wurtzite aluminum nitride in P6_3mc, Pt_{Al}, q = 0, S = 3/2, approximately C_3v symmetry
functional: r2SCAN on HSE06 geometries
net spin magnetization summed over all Al sites: 0.15 electrons
net spin magnetization summed over all N sites: 1.38 electrons
net spin magnetization summed over all Pt sites: 1.47 electrons

θ-Al2O3 in C2/m, Mg on Al's site next to interstitial H, charge -1, spin 1/2, on the Al site with 6 O at a mean 1.93 Å, about C1 symmetry
functional: PBEsol on HSE06 geometries
remark: this charge is never the stable one
net spin magnetization summed over all Al sites: 0.11 electrons
net spin magnetization summed over all H sites: 0.46 electrons
net spin magnetization summed over all Mg sites: 0.00 electrons
net spin magnetization summed over all O sites: 0.42 electrons